DFT results

Calculations on the reaction OH* + Hhfac → hfac* + H2O (Hhfac = hexafluoroacetylacetone (enol)) on a-SiO2 (4.1 OH/nm²) (in-plane cell area 1.45 nm², pressure of the gas 10 Pa) with transition-state theory on ωB97M-V//r²SCAN+rVV10 (remark: r2SCAN+rVV10 missed its lab check on sticking probabilities; one patch of a glass that a learned potential made; the slab has a lower form) yield a Arrhenius activation energy of the reaction from the adsorbed state (250 °C) of 1.18 eV, a log10 of the rate constant of the reaction from the adsorbed state in s⁻¹ (250 °C) of -0.7, a log10 of the reverse rate constant in s⁻¹ (250 °C) of 2.6 and a log10 of the reaction probability per collision (250 °C) of -11.3.